Relaxed structures from a DFT study of C on N's site next to Zr on Al's site in AlN (P63mc)

They can include metastable forms, forms that only their symmetry keeps from distorting, and reference structures, such as a clean host or a free molecule. Many lattices were held, and may come from another functional. Learned potentials proposed many of the starting structures, and made any amorphous part.

A supercell with the defect (79 Al, 1 C, 79 N and 1 Zr atoms), relaxed in r2SCAN:
160
Lattice="-12.4285 0 0 6.2142 -5.3817 9.9579 -1.5536 13.4542 0" pbc="T T T"
Al -12.435 1.779 0
Al -9.315 1.777 0
Al -6.214 1.792 0.004
Al -3.109 1.795 0.003
Al -4.661 4.483 0.001
Al -12.43 12.554 0.001
Al -9.317 12.553 0.003
N -10.874 4.285 1.832
N -9.155 7.272 1.832
N -0.165 7.272 1.832
N -10.875 -0.91 1.899
N -7.761 -0.91 1.903
N -4.653 -0.884 1.892
N -1.568 -0.898 1.89
N -9.305 1.748 1.896
N -0.015 1.749 1.897
N -6.215 1.792 1.905
N -3.108 1.8 1.903
N -7.776 4.486 1.904
N -4.662 4.483 1.904
N -1.545 4.488 1.903
N -6.184 7.181 1.891
N -3.138 7.182 1.892
N -10.874 9.853 1.9
N -7.741 9.898 1.895
N -4.663 9.875 1.888
N -1.579 9.897 1.893
Zr -10.875 6.276 2.396
Al -10.874 0.878 2.489
Al -7.755 0.875 2.496
Al -4.658 0.902 2.491
Al -1.57 0.881 2.49
Al -9.293 3.518 2.501
Al -0.028 3.519 2.5
Al -6.213 3.583 2.496
Al -3.109 3.587 2.496
Al -7.703 6.285 2.501
Al -4.661 6.278 2.494
Al -1.618 6.287 2.501
Al -9.279 9.026 2.501
Al -6.204 8.975 2.483
Al -3.118 8.978 2.483
Al -0.042 9.026 2.501
Al -10.874 11.656 2.491
Al -7.749 11.676 2.491
Al -4.666 11.661 2.485
Al -1.569 11.676 2.486
N -9.321 -1.798 4.387
N -6.201 -1.784 4.393
N -3.113 -1.793 4.39
N -0.009 -1.784 4.386
N -7.758 0.884 4.396
N -4.659 0.901 4.395
N -1.566 0.888 4.392
N 1.554 0.884 4.388
N -9.307 3.547 4.39
N -0.015 3.549 4.389
N -6.215 3.585 4.394
N -3.107 3.588 4.394
N -7.732 6.282 4.391
N -4.661 6.279 4.39
N -1.589 6.284 4.39
C 1.552 6.277 4.44
N -9.298 9.001 4.391
N -6.208 8.971 4.385
N -3.113 8.974 4.386
N -0.024 9.002 4.391
Al -7.766 -0.909 4.976
Al -4.656 -0.889 4.987
Al -1.56 -0.9 4.977
Al 1.552 -0.907 4.978
Al -9.317 1.77 4.983
Al -6.213 1.792 4.985
Al -3.109 1.796 4.985
Al -0.005 1.771 4.981
Al 1.553 4.44 4.997
Al -7.775 4.486 4.977
Al -4.661 4.488 4.976
Al -1.546 4.488 4.977
Al -9.287 7.196 4.998
Al -6.201 7.18 4.987
Al -3.121 7.182 4.986
Al -0.035 7.197 4.999
Al -7.751 9.878 4.982
Al -4.662 9.868 4.976
Al -1.569 9.881 4.984
Al 1.553 9.859 4.98
N -6.207 -3.587 6.878
N -3.107 -3.593 6.875
N -0.007 -3.582 6.883
N 3.106 -3.591 6.88
N -7.77 -0.906 6.872
N -4.658 -0.893 6.897
N -1.553 -0.902 6.873
N 1.553 -0.904 6.878
N -6.212 1.791 6.895
N -3.109 1.793 6.894
N -0.001 1.783 6.877
N 3.107 1.782 6.877
N 1.553 4.448 6.902
N -7.773 4.486 6.875
N -4.661 4.489 6.872
N -1.548 4.487 6.875
N -9.294 7.192 6.902
N -6.208 7.176 6.884
N -3.113 7.177 6.883
N -0.028 7.194 6.903
Al 1.553 6.277 7.405
Al -6.221 -1.801 7.459
Al -3.098 -1.804 7.458
Al -0.001 -1.794 7.472
Al 3.105 -1.8 7.468
Al -7.776 0.885 7.457
Al -4.66 0.898 7.487
Al -1.547 0.887 7.457
Al 1.553 0.89 7.466
Al -6.217 3.6 7.454
Al -3.104 3.601 7.454
Al -0.002 3.578 7.472
Al 3.109 3.577 7.472
Al -7.763 6.281 7.474
Al -4.66 6.28 7.473
Al -1.559 6.282 7.474
Al -6.213 8.968 7.471
Al -3.107 8.968 7.471
Al -0.006 8.977 7.476
Al 3.11 8.974 7.473
N -1.537 0.885 9.35
N 4.644 0.886 9.349
N -6.217 3.609 9.348
N -3.104 3.609 9.348
N 1.551 6.278 9.338
N -4.66 -4.487 9.37
N -1.548 -4.491 9.369
N 1.553 -4.476 9.375
N 4.654 -4.482 9.37
N -6.23 -1.809 9.352
N -3.09 -1.812 9.352
N 0 -1.795 9.373
N 3.105 -1.794 9.37
N -4.66 0.895 9.431
N 1.553 0.891 9.362
N -0.005 3.582 9.37
N 3.111 3.583 9.37
N -7.767 6.283 9.37
N -4.659 6.28 9.373
N -1.554 6.282 9.371
Al -4.66 -0.959 9.904
Al -6.265 1.824 9.903
Al -3.056 1.824 9.903
Al 1.552 4.491 9.94
Al 0.007 7.177 9.942
Al 3.096 7.173 9.941
Al -1.551 -0.901 9.956
Al 4.658 -0.901 9.954
Al 0.009 1.792 9.954
Al 3.097 1.793 9.954
Al -4.661 4.487 9.953
Al -1.546 4.495 9.956
Al 4.653 4.495 9.955
